crystal & space group & system & method & remark & result \\
\hline
β-gallium(III) oxide & - & Br atom occupying an O lattice site, charge +2, spin 1/2, on the O site with 3 Ga at a mean 1.91 Å, about C1 symmetry, nucleus: Ga with 5 O at 1.90 to 2.05 Å and 1 Br at 2.64 Å, 4.91 Å from the atom with the most spin & PBEsol on HSE06 geometries & this charge is never the stable one & C$_{Q}$(⁶⁹Ga) 14.9 MHz; local spin population from Voronoi analysis 0.012 electrons \\
SiHI2 adsorbed on Ru/Si-terminated CsCl-type RuSi(110) precovered with 14.4 F per nm² & - & 0.97 nm² cell & rev-vdW-DF2 & the surface itself rearranges; the layer rearranges into a lower form than its reference; an adsorbed state may be short-lived; the layer has a lower arrangement that the search missed; the search may have missed a lower arrangement of the layer; may include a further rebuilding of the surface; the layer is metastable & net adsorbate charge (Bader partitioning of the electron density) 0.47 e; work function change upon adsorption, ΔΦ -1.00 eV; highest-frequency harmonic mode of the adsorbate 2233 cm^-1 \\
HF-induced splitting of WO$_{2}$(OH)-OWO$_{2}$OH (WO$_{3}$ model cluster) at its W–O bond with H$_{3}$O⁺ as co-reactant under aqueous conditions & - & 3 additional explicit water molecules, 1 M preassociated etchant, incoming ligand binds to the metal first & PBE0-D3(BJ)/SMD//B3LYP-D4 & this method missed its lab check; the change with temperature is unreliable; rough, as its top isn't a saddle; the metal has fewer neighbors than in many solids, so may react far more easily than its film; the metal may hold too few waters; ωB97M-V's barriers on metals are below measured ones; forms with a further bridge, which can be much lower, were left out & decadic logarithm of the Eyring–Polanyi rate per bond in s⁻¹ at 80 °C with the pre-formed etchant complex at 1 mol dm⁻³ 6.3 \\
aqueous cleavage of the Ge-Ge bond of GeH3-GeH3 (a cluster model of germanium) by OH⁻ with N(CH3)4⁺ & - & 3 extra explicit H2O, [preassociated etchant] = 1 M, direct route, no adduct & LC-ωPBE-D3(BJ)/SMD//B3LYP-D4 & this method missed its lab check; a structure keeps a stray imaginary mode & free energy of the hydrogen-transfer transition state TS2 with respect to the isolated reactants at 25 °C 106.5 kJ/mol \\
c-indium(III) oxide & - & Zn atom occupying an In lattice site neighboring a N atom occupying an O lattice site, ground-state structure at each charge state q & HSE06 & the supercell may bias an open shell's anisotropy; not checked against measurements & thermodynamic transition level ε(+4/+3) relative to the valence band maximum at a hydrostatic volumetric strain of -1.5% 0.771 eV; thermodynamic transition level ε(+4/+3) relative to the valence band maximum at a hydrostatic volumetric strain of +1.5% 0.947 eV; (+4/+3) transition level above the valence band maximum under -2% biaxial (001) in-plane strain, for the lowest-energy orientation 0.643 eV; (+4/+3) transition level above the valence band maximum under +2% biaxial (001) in-plane strain, for the lowest-energy orientation 0.917 eV; CTL (+4/+3) from the valence band edge at -1% strain, [110] uniaxial loading, most favourable orientation 0.823 eV; CTL (+4/+3) from the valence band edge at +1% strain, [110] uniaxial loading, most favourable orientation 0.872 eV \\
amorphous HfO$_{2}$ on an amorphous InGaZnO$_{4}$ substrate & - & In atom (bonded to 3 O at 2.11 to 2.25 Å and 1 Ga at 2.64 Å; 3.3 Å from the defect's centre; 6.2 Å into the amorphous InGaZnO4 from the other interface) at an O vacancy with added 2 H (charge +2; 5.1 Å into the amorphous InGaZnO4 from the interface) in a stack & HSE06 ΔSCF & atoms' shifts narrowly missed their lab check; one small model of the interface; includes a wider rearrangement of the stack; the passivant doesn't stay bonded at the defect & change in the same atom's In 3d binding energy on introducing the defect 0.41 eV \\
extra H atom at an interstitial site near the amorphous Al$_{2}$O$_{3}$/amorphous SiO$_{2}$ interface & - & distance to interface 1 = 3.6 Å, in a-SiO$_{2}$, CN(O) = 1 at q = +1, CN(Si) = 1 at q = -1, E$_{F}$ - E$_{VBM}$(a-Al$_{2}$O$_{3}$) = 0, μ referenced to H$_{2}$ molecules & HISS & one site in one model; its depth differs with its charge; not checked against measurements & defect formation energy in charge state +1 -3.79 eV; defect formation energy in charge state -1 5.32 eV \\
antiparallel bilayer of CdI2-type ZnCl2 on GaS sliding from AbbA BaC to AbbA CbA stacking & - & stacking order: bottom → top, anions: uppercase, in-plane lattices: strained to match & rev-vdW-DF2 & not checked against measurements; this method probably binds layers somewhat too strongly & interlayer binding energy (in AbbA CbA stacking) 14.17 meV/Å²; ΔE$_{slide}$ from AbbA CbA stacking 11.28 meV per unit cell; sliding barrier per area (out of AbbA CbA stacking) 1.015 meV/Å²; barrier to interlayer sliding from the AbbA BaC stacking order 10.62 meV per unit cell \\
α-cristobalite SiO$_{2}$(101) with a single-silanol density of 4.9 nm⁻² & - & reaction Mg-O-H* + ZnEt2 → Mg-O-ZnEt* + C2H6 (next cycle's ligand exchange; following O-H* + MgCp2 → O-Mg(C5H5)* + CpH and then O-Mg(C5H5)* + H2O → O-Mg(OH)* + CpH; the grafted Mg is bonded to two O and one OH of the surface), in-plane supercell area of 1.63 nm² & r²SCAN+rVV10 & other bonds change too; the starting surface has a lower form; charges from the smooth valence density & Bader atomic charge on the reacting O centre at the saddle point -1.33 e; Bader atomic charge on the reacting H centre at the saddle point 0.49 e; Bader atomic charge on the reacting Zn centre at the saddle point 0.93 e; Bader atomic charge on the reacting C centre at the saddle point -0.38 e \\
diffusion of the pair of substitutional Cu and a vacancy on Si sites along the (114)[1-10] symmetric tilt grain boundary in C11b WSi2 & - & - & r2SCAN & not checked against measurements & migration energy along [1$\bar{1}$0] 1.46 eV; migration energy along [22$\bar{1}$] 3.46 eV \\
HfO2 & Pca21 & N on O's site, on the O site with 3 Hf neighbours at a mean 2.10 Å, net spin 0 μB at charge +1 and 1 μB at charge 0 & r2SCAN & this method missed its lab check & E(0/+1) - E$_{VBM}$ 0.81 eV; E$_{CBM}$ - E(0/+1) 4.13 eV \\
H-covered diamond (110) surface & - & neutral S atom on C's site, A = 1.07 nm² per surface cell & rev-vdW-DF2//r²SCAN+rVV10 & r2SCAN+rVV10 missed its lab check; a carrier lies partly on the slab's underside; includes a rearrangement of the surface; its electronic state is in doubt; the reference's carrier lies at the surface, so it depends on that one's depth & segregation energy from the fifth atomic layer to the top atomic layer, with that site's H gone to the gas as ½ H2 (negative if favourable) -5.74 eV \\
the reaction CH* + O* → OH* + C* on Ir(100) & - & - & harmonic transition-state theory on optB88-vdW//rev-vdW-DF2 & the same calculation in rev-vdW-DF2 missed its lab check on barriers & log10(k$_{f}$/s⁻¹) at 200 °C, per site at unit coverages -1.7; log10(k$_{f}$/s⁻¹) at 300 °C, per site at unit coverages 0.9; log10(k$_{f}$/s⁻¹) at 400 °C, per site at unit coverages 2.6; log10 of the site-normalized backward rate constant in s⁻¹ at unit coverages, 300 °C 1.8 \\
3C-SiC & F-43m & Mn on Si's site, 3C polytype, charge 0, spin 3/2, about Cs symmetry, nucleus: Si with 4 C at 1.88 to 1.89 Å, 3.08 Å from the atom with the most spin, mean of 2 alike & HSE06 & the isotropic part lacks core polarization & smallest-magnitude principal value of the ²⁹Si hyperfine tensor -8.83 MHz; middle principal silicon-29 HFC value by magnitude -9.00 MHz; ²⁹Si A-tensor eigenvalue of greatest magnitude -11.2 MHz \\
SiHCl$_{3}$ adsorbed on Si-terminated PtSi(011) (axes b < a < c) with 6.3 Cl per nm² adsorbed beforehand & - & in-plane cell area 1.58 nm² & RPBE//rev-vdW-DF2 & the same calculation in rev-vdW-DF2 missed its lab check on clean surfaces & adsorption energy ΔE$_{ads}$ (exothermic negative) 0.24 eV; ΔΔE_ads vs. clean surface (positive = weaker binding) 0.01 eV \\
baddeleyite (zirconium dioxide) & - & Nb atom occupying a Zr lattice site neighboring a N atom occupying an O lattice site, charge -1, spin 1/2, on the O site with 4 Zr at a mean 2.21 Å, about C1 symmetry, nucleus: N with 1 Nb at 2.04 Å and 3 Zr at 2.14 to 2.21 Å, part of the defect, 2.04 Å from the atom with the most spin & HSE06 & - & p contribution to the site's PAW-sphere spin magnetisation -0.009 electrons \\
Mg in place of one Si atom 5.0 Å below the Ni/Si-terminated NiSi(010) surface & - & axes b < a < c & rev-vdW-DF2 & this method missed its lab check on pure metals & Mg-for-Si substitution energy vs. solid magnesium and silicon 0.75 eV \\
amorphous ternary oxide containing indium and gallium in a mole ratio of 1 to 5 & - & O atom (of a hydroxyl; neighbours Ga at 1.87 Å (which has 4 O), In at 2.19 Å (5 O); H at 0.999 Å; 1.0 Å from the defect) at interstitial H (charge +1; as a hydroxyl; nearest metals Ga at 2.4 Å, In at 2.6 Å, Ga at 2.7 Å, Ga at 2.9 Å and Ga at 3.0 Å) & LAK with a full core hole on r²SCAN geometries & such values missed their lab check; a learned potential made the glass & defect-induced shift of the same atom's O K-edge onset 1.30 eV; O K-edge NEXAFS centroid shift referenced to the same atom without the defect 0.81 eV \\
anatase (titanium dioxide) & - & Y atom occupying a Ti lattice site, spin state with total moment 2 μB for defect charge +1 and 1 μB for defect charge 0 & HISS & the same atoms are lower as another defect; such values missed their lab check & vertical photoluminescence energy for electron capture at charge +1 1.27 eV \\
amorphous GeSe & - & reaction Ge-Ge + H2S → Ge-SH + H-Ge of one molecule with one Ge-Ge bond, at one 2.5 Å bond picked for a low product and as typical, with the attacked Ge bonded to 3 Se and 1 Ge, and the leaving Ge to 4 Ge at angles of 82°, 107° and 112° to the bond & r²SCAN+rVV10 & this method missed its lab check on reaction energies; a learned potential made the glass & reaction energy ΔE referenced to the isolated molecule and the bare glass, negative if favorable 0.40 eV \\
(V_O + N) near the interface of amorphous SiO$_{2}$ with overlying monoclinic HfO$_{2}$(001) & - & 5.9 Å inside the m-HfO$_{2}$ layer, measured from interface 1 & HISS & one site in one model; not checked against measurements & energy gain on capture of a free N atom (positive if bound) without change of the charge state +2 1.84 eV; energy gain on capture of a free N atom (positive if bound) without change of the charge state +1 3.89 eV; energy gain on capture of a free N atom (positive if bound) without change of the charge state 0 6.02 eV; energy gain on capture of a free N atom (positive if bound) without change of the charge state -1 9.39 eV; binding energy (positive if bound) relative to a free N atom (Fermi level at mid-gap of monoclinic HfO2) 4.15 eV; binding energy (positive if bound) relative to a free N atom (Fermi level at the CBM of monoclinic HfO2) 9.26 eV \\
hexagonal tantalum nitride (TaN) & #187 & interstitial Cl, Cl kicks out one N and occupies its site, HCl and H$_{2}$ partial pressures of 1 bar each, neglecting compound formation & PBEsol on rescaled r²SCAN geometries & not checked against measurements; the small cell strains the interstitial, raising its energy & common logarithm of the equilibrium Cl-to-host atom ratio in solid solution at 100 °C -138.2; common logarithm of the equilibrium Cl-to-host atom ratio in solid solution at 400 °C -78.9; common logarithm of the equilibrium Cl-to-host atom ratio in solid solution at 800 °C -51.4 \\
As vacancy close to the In$_{0.5}$Ga$_{0.5}$As(110)/Al$_{2}$O$_{3}$ interface & - & 0.6 Å into the In0.5Ga0.5As from interface 1, the upper (110) face of In0.5Ga0.5As against Al2O3, at a site bonded to 1 Al + 2 Ga + 1 In & r2SCAN & one site in one model; includes a wider rearrangement of the stack; not converged with the cell's size; the same calculation in HSE06 missed its lab check & defect transition level (+1/-1) above E$_{V}$ of In$_{0.5}$Ga$_{0.5}$As 0.14 eV \\
amorphous ternary oxide containing indium and gallium in a mole ratio of 2 to 1 & - & O atom (neighbours In at 2.15 Å (which has 5 O), In at 2.21 Å (5 O), In at 2.22 Å (5 O), In at 2.38 Å (6 O); 2.33 Å from the defect) at an O vacancy (charge 0; the missing O was bonded to 2 In and 1 Ga; nearest metals Ga at 1.6 Å, In at 2.0 Å, In at 2.6 Å, In at 3.1 Å and In at 3.4 Å), 1 eV broadening, energies calibrated against the measured ZnO peak & LAK with a full core hole on r²SCAN geometries & not checked against measurements; a learned potential made the glass & σ$_{peak}$ (O K-edge absorption, 1st of 3 peaks) 1.40 Mb; O K-edge absorption cross section at the 2nd of 3 peaks 0.54 Mb; O K-edge XANES peak cross-section (peak 3 of 3) 0.38 Mb \\